Computed values

Q: What does ωB97M-V/SMD//B3LYP-D4 give for the wet-etch step in which aqueous OH⁻ breaks the Ti-O bond of the TiO2 cluster model TiF3-OTi(OH)3 (3 further explicit waters, etchant at 1 mol/L, hydrolysis) (remark: this method missed its lab check; includes the metal's uptake of water; the metal may hold too few waters; forms with a further bridge, which can be much lower, were left out)?
A: The electronic energy of the reactant complex relative to the separated reactants is -179.0 kJ/mol, the electronic energy of the transition state relative to the separated reactants (Ti-O breaks) is -122.9 kJ/mol and the electronic energy of the product complex relative to the separated reactants is -158.1 kJ/mol.

Task: estimate the DFT (PBEsol) result for the surface step with line direction [011] on the (100) plane of Rh in Fm-3m (unreconstructed, one layer high, from the vicinal (3 -1 1) surface with terraces 4.0 Å wide) (remark: such dipoles came out smaller than the few measured ones).
Answer: step dipole moment per period (positive if it lowers the work function) 0.097 D

Q: What does rev-vdW-DF2 give for an ordered monolayer of the silanetriol C6H8O3Si (O-H* + R-Si(OH)3 → O-Si(OH)2R* + H2O, R = phenyl) on α-quartz SiO2(0001) with a surface concentration of geminal silanols of 9.7 × 10¹⁴ cm⁻² (4.87 molecules per nm², 2 per cell) (remark: the silanes aren't cross-linked; includes a rearrangement of the surface)?
A: The mean number of bonds to the surface is 1 per molecule and the mean bond length from the molecule's Si to the surface's O is 1.63 Å.

Q: What does r²SCAN + T-matrix and Boltzmann transport give for In on Si's site in 3C-SiC in F-43m (charge -1, no free-carrier scattering, 1e20 defects/cm³) (remark: this method missed its lab check on dopants that give free carriers)?
A: The mean phonon-defect scattering rate from the mass change alone (2 THz) is 0.80 ns⁻¹, the mean phonon-defect scattering rate from the mass change alone (3 THz) is 6.3 ns⁻¹, the mean phonon-defect scattering rate from the mass change alone (4 THz) is 44 ns⁻¹, the mean phonon-defect scattering rate from the mass change alone (6 THz) is 340 ns⁻¹, the mean phonon-defect scattering rate from the mass change alone (8 THz) is 84 ns⁻¹ and the mean phonon-defect scattering rate from the mass change alone (12 THz) is 58 ns⁻¹.

Task: estimate the LAK on r²SCAN geometries result for a Ga atom (bonded to 6 O; to 5 O without the defect; 3.99 Å from the defect) at interstitial H (charge -1; as H on metal; nearest metals In at 1.8 Å, Ga at 1.9 Å, Zn at 3.3 Å, In at 3.4 Å and In at 3.4 Å) in amorphous In-Ga-Zn oxide (In:Ga:Zn = 2:2:1) (remark: such values missed their lab check; a learned potential made the glass; usually not the lowest form at this charge; includes a lasting rearrangement of the glass).
Answer: quadrupole coupling C_Q of ⁷¹Ga 9.9 MHz

Task: estimate the r²SCAN+rVV10 result for the ligand transfer F* + AlCl3 → Cl* + AlFCl2, which hands Cl to a top Al atom (originally bonded to 3 O and 3 F) on surface-fluorinated α-Al2O3(0001), 15.3 F nm⁻² (1.37 nm² cell) (remark: a surface atom is also pulled from its site; the product has a lower form).
Answer: zero-point correction to the reaction energy (from the separated reactants to the separated products) -0.02 eV

Task: estimate the hybrid DFT (HSE06) result for the monoclinic P21/c phase of ZrO2 with 6.25 cat.% La, a compensating O-vacancy site fraction of 1.56% and an uncompensated one of 3.12% (stress-free, one quasi-random Zr30La2O61 cell) (remark: not checked against measurements).
Answer: theoretical band gap (counting any defect levels) 1.28 eV

Task: estimate the DLPNO-CCSD(T)/CBS//B3LYP-D4 plus ωB97M-V/SMD solvation result for the oxidation of the Si-Si bond in the silicon cluster model SiH(SiH3)2-SiH3 by Cl2 in aqueous solution (3 further explicit waters, etchant at 1 mol/L, one-step oxidation) (remark: this method missed its lab check; the change with temperature is unreliable).
Answer: log10 of the Eyring rate per bond in s⁻¹ (80 °C, 1 mol/L of etchant) -3.2

Task: estimate the harmonic transition-state theory on r²SCAN+rVV10//rev-vdW-DF2 result for the surface reaction MoBr4(ads) + SiH3(ads) → MoBr3(ads) + SiH3Br(ads) on Si-terminated Mo3Si(110) (remark: the same calculation in rev-vdW-DF2 missed its lab check on barriers; only an estimate, as no saddle converged).
Answer: log10 of the forward rate constant in s⁻¹ (200 °C, per site at unit coverages) 2.6, log10 of the forward rate constant in s⁻¹ (300 °C, per site at unit coverages) 4.5, log10 of the forward rate constant in s⁻¹ (400 °C, per site at unit coverages) 5.8 and log10 of the backward rate constant in s⁻¹ (300 °C, per site at unit coverages) -0.2

Task: estimate the rev-vdW-DF2 result for RuH2(PF3)4 adsorbate on RuAl(100), Al-terminated (remark: this method missed its lab check; some starts fell apart, so it may be short-lived).
Answer: adsorption energy (negative if bound) -0.64 eV and formation energy (against Ru(s), HF(g), PH3(g) and H2(g)) -8.37 eV

Task: estimate the HSE06//r²SCAN+rVV10 result for Si0.5Ge0.5(100)-(2×1) with one H on each dimer atom, after exchanging 0.8 H per nm² for Br (1.23 nm² cell) (remark: one random arrangement of the alloy; r2SCAN+rVV10 missed its lab check on level shifts).
Answer: shift of the vacuum level from the unmodified surface (against the potential deep in the slab) 0.20 eV

Task: estimate the DFT (PBEsol) result for Sb replacing P in zinc blende InP in F-43m (neutral).
Answer: on-site force constant of Sb (in any direction) 9.8 eV/Å²

Q: What does CCSD(T) with measured sublimation enthalpies and rev-vdW-DF2's formation energy of the solid give for the reaction Ti(CH3)Cl3(g) + [AlCl3]2(g) + 7/2 H2(g) → TiAl(s) + Al(CH3)Cl2(g) + 7 HCl(g)?
A: The reaction enthalpy at 298 K is 7.66 eV.

Q: What does rev-vdW-DF2 give for the reaction CH2CCH* + O* → CHCCH* + OH* on Mo(321) (remark: this method missed its lab check)?
A: The activation barrier from the separately adsorbed reactants is 1.54 eV.

Task: estimate the hybrid DFT (HSE06) result for substitutional Cu in diamond cubic Si (charge -2, spin 1/2, about Cs symmetry, nucleus: Si with 4 Si at 2.36 to 2.37 Å, 3.94 Å from the atom with the most spin, mean of 2 alike).
Answer: net spin on the atom (in its Voronoi cell) 0.027 electrons, net s spin on the atom (in its PAW sphere) 0.003 electrons, net p spin on the atom (in its PAW sphere) 0.010 electrons and net d spin on the atom (in its PAW sphere) 0.001 electrons

Task: estimate the transition-state theory on r²SCAN+rVV10 (no better than guessing on published processes) result for the initial uptake of bis(ethylcyclopentadienyl)ruthenium after the inhibitor iodoethane (100 Pa; a full layer wherever it stays) on bare Ru(0001) versus methylated amorphous SiO2 (a model of SiOCH), with 2.8 Si-CH3 and 1.4 OH per nm² (precursor at 10 Pa) (remark: this method missed its lab check on sticking probabilities; first steps on ideal surfaces, not a film's selectivity; one patch of a glass that a learned potential made; the limits are for a further step that takes 1 s or no time; the slab may have a lower form; this approach missed its lab check on selectivity; uptake on Ru(0001) is rough; uptake on SiOCH may be too high).
Answer: lower limit of log10 of the uptake rate on Ru(0001) over that on SiOCH (150 °C) 12.1 and upper limit of log10 of the uptake rate on Ru(0001) over that on SiOCH (150 °C) 16.0